With SCAN, we obtain for a (11-20)-oriented surface of trigonal ordered Hg0.5Zn0.5Se0.5Te0.5 [P3m1, trigonal] (d_slab = 8.6 Å) (remark: doubtful: it includes the strain energy of another functional's geometry) a surface formation energy of 0.2 J m-2.
Calculations on a 2D form of trigonal WSeTe [P-3m1, trigonal] (2-layer stack) with PBE+D3(BJ) yield a theoretical smallest direct gap of 0.947 eV.
With PET-OMat-S (machine-learned potential), we obtain for tetragonal Si2Ge5C [P-42m, tetragonal] a compression modulus of 81 GPa.
With LDA, we obtain for a 2D form of rhombohedral ordered In0.5Ga0.5S0.5Se0.5 [R3m, rhombohedral] (3-layer stack) a theoretical electronic band gap of 0.8 eV.
With HSE06@PBE, we obtain for a (110)-oriented surface of tetragonal SnS2 [I-42d, tetragonal] (d_slab = 11.7 Å) a theoretical smallest direct gap of 2.643 eV. As measured, bulk SnS2 (CdI2 type, P-3m1) has a smallest direct gap of 2.88 eV (single crystal, forbidden direct transitions, optical absorption).
With HSE06+D3(BJ), we obtain for a (10-10)-oriented surface of wurtzite ZnSe [P63mc, hexagonal] (d_slab = 14.0 Å) a VBM depth below vacuum of 6.3 eV. Experiment gives ZnSe (phase not stated) an ionisation energy of 6.82 eV (photothreshold).
Calculations on O substituting for B in CrB [Cmcm] (1 in 12) with GGA-PBE (remark: doubtful: it includes the strain energy of another functional's geometry) yield a substitution energy E_sub of 0.9 eV.
Calculations on a (11-20)-oriented surface of rhombohedral GaAlO3 [R-3, rhombohedral] (d_slab = 4.9 Å) with revPBE+D3(BJ) yield an E_vac − E_CBM of 4.6 eV.
With PBE+D3(BJ), we obtain for orthorhombic TiPBr [Pmmn, orthorhombic] a DOS near EF (about ±0.2 eV) of 0.211 states/eV per atom, a G_Hill of 29.76 GPa and an E_Hill of 69.65 GPa.
With PBEsol+U, we obtain for Mn-site Bi (BiMn) in rutile MnF2 (substitution level 1/8) a max. atomic spin moment ms of 4.691 μB.
Calculations on a neutral Al interstitial (Al_i) in trigonal ordered Ga2.5Al0.5N2As [P3m1, trigonal] (36-atom supercell, referenced to the pure elements) with MACE-MPA-0 (machine-learned potential) yield a formation energy E_f of 1.0 eV.
With revPBE, we obtain for a (110)-oriented surface of cubic GaP (d_slab = 5.8 Å) a VBM depth below vacuum of 5.3 eV. Experimentally, the (110) surface of GaP (F-43m) has an ionisation energy of 5.98 eV (single crystal, (110) face, 1x1 surface).
Calculations on rhombohedral ordered CsCl0.5Br0.5 [R-3m, rhombohedral] with GGA-PBE yield an E_form of -1.9 eV per atom.
Calculations on a 2D form of trigonal TlGaSSe [P3m1, trigonal] (4-layer stack) with SevenNet-0+D3(BJ) (machine-learned potential) yield a cleavage energy Ecl of 0.4 J m-2.
With PW91, we obtain for a (100) surface slab of AlSb (film thickness ~14 Å) (remark: doubtful) a DOS near EF (about ±0.2 eV) of 0.406 states/eV per atom.
With GGA-PBEsol, we obtain for the (110) surface of chalcopyrite AgAlS2 [I-42d] (9.9 Å film) a surface formation energy of 0.5 J m-2.